Calculated properties

| Compound | System | Theory | Remark | Result |
|---|---|---|---|---|
| GaN(0001):H | reaction SiH2(g) + H* → SiH3* (insertion in a surface bond) at a surface Ga atom, 0.75 ML H coverage, 1.05 nm² surface cell | RPBE//r2SCAN+rVV10 | not checked against measurements; a structure isn't fully relaxed | transition-state energy (relative to the separated reactants) -0.75 eV |
| methylated a-SiO2 (SiOCH model) with 2.8 Si-CH3 and 1.4 OH per nm² | reaction [C2H3O2]* + MoO2Cl2 → Cl* + [C2H3O2]MoO2Cl at a full inhibitor layer of acetic acid (bound by AcOH + OH* → C2H3O2* + H2O; 0.7 per nm²), in-plane cell area 1.45 nm² | HSE06-D3(BJ)//r2SCAN+rVV10 | not checked against measurements; an unconfirmed saddle; one patch of a glass that a learned potential made; the slab may have a lower form | transition-state energy (relative to the separated reactants) 0.79 eV; activation barrier (from the adsorbed state) 1.44 eV |
| monoclinic ZrO2(-111), hydroxylated (4.5 bridging OH per nm²) | reaction O-H* + Ru(tmm)(CO)3 → O-Ru(CO)3(tmm·H)* (Ru(tmm)(CO)3 = tricarbonyl(trimethylenemethane)ruthenium) at a full inhibitor layer of butanethiol (bound by BuSH + OH* → C4H9S* + H2O; 3.0 per nm²), in-plane cell area 1.33 nm² | optB88-vdW//r2SCAN+rVV10 | not checked against measurements | transition-state energy (relative to the separated reactants) 0.38 eV; activation barrier (from the adsorbed state) 1.33 eV; shift of the transition-state energy by the inhibitor (inhibited less uninhibited surface, each at its best site) 0.25 eV |
| pristine Cu(111) | reaction HfCp(NMe2)3 → C11H22HfN3* + H* (by C-H scission; HfCp(NMe2)3 = (cyclopentadienyl)tris(dimethylamido)hafnium) at a full inhibitor layer of butanethiol (bound by BuSH → C4H9S* + ½ H2; 6.1 per nm²), in-plane cell area 1.48 nm² | rev-vdW-DF2//r2SCAN+rVV10 | not checked against measurements; a surface atom is drawn up, over an unknown barrier; from a constrained structure, not a true saddle | transition-state energy (relative to the separated reactants) 3.92 eV; activation barrier (from the adsorbed state) 4.39 eV; shift of the transition-state energy by the inhibitor (inhibited less uninhibited surface, each at its best site) 4.27 eV |
| amorphous Si3N4 with 4.3 NH2 and 4.3 NH per nm² | reaction C5H9O2* + H2 → tBuCOOH + H* at a full inhibitor layer of pivalic acid (bound by tBuCOOH + NH2* → C5H9O2* + NH3; 3.4 per nm²), 1.16 nm² cell | HSE06-D3(BJ)//r2SCAN+rVV10 | r2SCAN+rVV10 missed its lab check on layers' densities and losses; a higher saddle may lie on the way; its edge-sharing tetrahedra may be unusually reactive; one patch of a glass that a learned potential made; the slab has a lower form | transition-state energy (relative to the separated reactants) 1.83 eV; largest barrier from a minimum on the path itself 1.81 eV |
| pristine Ru(0001) | reaction [C6H6N]* + Ru(PhEt)(Et-chd) → [C6H6N]Ru(PhEt)* + Et-chd (Ru(PhEt)(Et-chd) = (1-ethyl-1,4-cyclohexadiene)(ethylbenzene)ruthenium) at a full inhibitor layer of aniline (bound by aniline → C6H6N* + ½ H2; 1.9 per nm²), in-plane cell area 1.57 nm² | r2SCAN+rVV10 | not checked against measurements; from a constrained structure, not a true saddle; the true top may be higher | transition-state energy (relative to the separated reactants) 0.45 eV; activation barrier (from the adsorbed state) 1.60 eV |
| pristine Mo(110) | reaction MoO2Br2 → MoO2Br* + Br* at a full inhibitor layer of acetic acid (bound by AcOH → C2H3O* + O* + ½ H2; 3.9 per nm²), less one molecule per cell,, in-plane cell area 1.54 nm² | rev-vdW-DF2//r2SCAN+rVV10 | not checked against measurements; an unconfirmed saddle | transition-state energy (relative to the separated reactants) -2.15 eV; activation barrier (from the adsorbed state) 0.49 eV |
| amorphous HfO2 with 6.7 OH/nm² | reaction O-H* + HfCp2Cl2 → O-Hf(C5H5)Cl2* + CpH (HfCp2Cl2 = dichlorobis(cyclopentadienyl)hafnium) at a full inhibitor layer of acetic acid (bound by AcOH + OH* → C2H3O2* + H2O; 6.7 per nm²), less one molecule per cell,, in-plane cell area 1.19 nm² | r2SCAN+rVV10 | not checked against measurements; a surface atom is drawn up, over an unknown barrier; from a constrained structure, not a true saddle; one patch of a glass that a learned potential made; the true top may be higher | transition-state energy (relative to the separated reactants) 0.74 eV; activation barrier (from the adsorbed state) 1.50 eV; shift of the transition-state energy by the inhibitor (inhibited less uninhibited surface, each at its best site) 1.44 eV |